First-principles data

- the reaction SiH4* + F* → SiH3* + HF* on Ir(211) precovered with 12.8 F per nm², 1.09 nm² cell: RPBE//rev-vdW-DF2 (remark: the layer rearranges into a higher form than its reference, and a lower one may exist; a pose with a barely broken bond is lower; an adsorbed state may be short-lived; it may split as it lands) barrier height from the separately adsorbed reactants 0.93 eV
- reaction CH₃OH* + I* → CH₃O* + HI* on Mo(321) precovered with 5.4 I per nm², 1.11 nm² cell: optB88-vdW//rev-vdW-DF2 (remark: the same calculation in rev-vdW-DF2 missed its lab check on clean surfaces' barriers) barrier height from the separately adsorbed reactants 0.46 eV, Ea,rev (from separately adsorbed products) 0.27 eV
- the reaction Rh(cod)(Cp)* + H* → Rh(cod)* + CpH* on Rh(100), cod: 1,5-cyclooctadiene: r2SCAN+rVV10//rev-vdW-DF2 (remark: the same calculation in rev-vdW-DF2 missed its lab check; the path may rise further; only an estimate, as no saddle converged) barrier height from the separately adsorbed reactants 0.17 eV
- surface reaction MoF₂* + H* → MoF* + HF* on the Si-terminated Mo₅Si₃(110) surface: rev-vdW-DF2 (remark: this method missed its lab check; the saddle is only one stage's, and another may be higher; DFT didn't follow the whole path) barrier height from the separately adsorbed reactants 1.19 eV
- reaction ZrCl₄* + AlCl₂* → AlCl₃* + ZrCl₃* on Al-terminated D023-ZrAl₃(110): rev-vdW-DF2 (remark: this method missed its lab check; close to its periodic image, so may depend on the cell's size) barrier height from the separately adsorbed reactants 0.57 eV
- reaction RuCp2* + O* → Ru(Cp)* + cyclo[CH(O)CHCHCHCH]* on Ru(10-15) precovered with 8.9 O per nm², 1.69 nm² cell: RPBE//rev-vdW-DF2 (remark: the layer rearranges into a higher form than its reference, and a lower one may exist; an adsorbate's ring lies on the surface, and has nearly left its metal; the layer rearranges into a lower form than its reference; the layer has a lower arrangement that the search missed; the barrier may be far too high, as the path may not begin at the reactant's lowest pose; the search may have missed a lower arrangement of the layer; the barrier may be too low, as DFT didn't follow the whole path; a lower path may have been missed; only an estimate, as no saddle converged) barrier height from the separately adsorbed reactants 1.16 eV
- conversion of Ru(CH₃CH(CH₂)CH₃)F₄ + H to RuF₄ + CH₃CH(CH₃)CH₃ (all species adsorbed) on the Al/Ru termination of RuAl(110): RPBE//rev-vdW-DF2 (remark: a much lower path may exist) barrier height from the separately adsorbed reactants 1.66 eV
- reaction H2* + I* → HI* + H* on Sc/Si-terminated ScSi(010) (axes c < a < b): RPBE//rev-vdW-DF2 barrier height from the separately adsorbed reactants 2.02 eV
- the reaction Ti(CH3)Cl3* + H* → Ti(CH3)Cl2* + HCl* on Si-terminated C54-TiSi2(111) precovered with 17.6 H per nm², 1.36 nm² cell: optB88-vdW//rev-vdW-DF2 (remark: the same calculation in rev-vdW-DF2 missed its lab check on clean surfaces' barriers; the surface itself rearranges; the layer rearranges into a higher form than its reference, and a lower one may exist; it may split as it lands; the layer has a lower arrangement that the search missed; the barrier may be far too high, as the path may not begin at the reactant's lowest pose; the search may have missed a lower arrangement of the layer; may include a further rebuilding of the surface) barrier height from the separately adsorbed reactants 3.14 eV
- Al(N(CH₃)₂)3* + NiCl₂* → Al(N(CH₃)₂)3Cl* + NiCl* on the Al-terminated NiAl(100) surface: rev-vdW-DF2 (remark: this method missed its lab check; close to its periodic image, so may depend on the cell's size) barrier height from the separately adsorbed reactants 0.92 eV
- Hf(NH₂)F₃ + H → Hf(NH₂)F₂ + HF reaction with all species adsorbed on Hf/N-terminated HfN(100): optB88-vdW//rev-vdW-DF2 (remark: the same calculation in rev-vdW-DF2 missed its lab check; a lower path, on which other bonds change too, may exist; freeing the products takes more than this barrier; a much lower path may exist; the saddle is mainly another motion than the bond's breaking; a reactant or product has no intact minimum) barrier height from the separately adsorbed reactants 3.22 eV
- the reaction NbBr5* + Si* → NbBr4* + SiBr* on Si-terminated NbSi2(10-12) precovered with 13.7 Si per nm², 1.53 nm² cell: RPBE//rev-vdW-DF2 (remark: the surface itself rearranges; the layer has a lower arrangement that the search missed) barrier height from the separately adsorbed reactants 0.51 eV
- ZnI_ads + H_ads → Zn_ads + HI_ads on the (111) surface of copper: RPBE//rev-vdW-DF2 (remark: an adsorbate has partly split; only an estimate, as no saddle converged) barrier height from the separately adsorbed reactants 1.43 eV